DFT results

1. Th2SbN2 (I4/mmm): DFT-r2SCAN formation energy -1.75 eV/atom
2. HfZr4N (#15): DFT-r2SCAN formation energy -0.67 eV/atom
3. LaHg2Bi (P4/mmm): DFT-r2SCAN formation energy -0.60 eV/atom
4. Pt5GaP (#123): DFT-r2SCAN formation energy -0.50 eV/atom
5. La3B2N4 (#71): r2SCAN+rVV10 formation energy -1.57 eV/atom
6. Ag2MgGeTe4 (I-42m): DFT-r2SCAN formation energy -0.32 eV/atom
7. RbLiSe (#129): DFT-r2SCAN formation energy -1.38 eV/atom
8. Ba2MnTiO6 (#225): r2SCAN+U formation energy -2.92 eV/atom
9. Sc2ZnS (#194): DFT-r2SCAN formation energy -1.12 eV/atom
10. Ti2TcCo (#225): DFT-r2SCAN formation energy -0.51 eV/atom
11. IrSbS (#29): DFT-r2SCAN formation energy -0.58 eV/atom
12. Cu3NbO4 (I-42m): DFT-r2SCAN formation energy -1.36 eV/atom
13. Ir11Zn6B5 (#25): DFT-r2SCAN formation energy -0.31 eV/atom
14. HfAs (#194): r2SCAN+rVV10 formation energy -1.15 eV/atom
15. CsMgH3 (R-3m): DFT-r2SCAN formation energy -0.34 eV/atom
16. Ba5Sb3O (I4/mcm): r2SCAN+rVV10 formation energy -1.67 eV/atom
17. La2GaP (#63): DFT-r2SCAN formation energy -1.25 eV/atom
18. ZnGaPS (#160): DFT-r2SCAN formation energy -0.73 eV/atom
19. Bi2GeTe4 (#166): vdW-DF-cx formation energy -0.18 eV/atom; vs expt.: formation enthalpy = -114 kJ/mol
20. Rb2IrN2 (#164): DFT-r2SCAN formation energy -0.10 eV/atom
21. Ta2V2C3 (#12): DFT-r2SCAN formation energy -0.66 eV/atom
22. Hf2Pd3Zn (P-3m1): DFT-r2SCAN formation energy -0.67 eV/atom
23. Ag2Zn3 (#12): r2SCAN+rVV10 formation energy -0.03 eV/atom
24. ScMo (#129): DFT-r2SCAN formation energy 0.02 eV/atom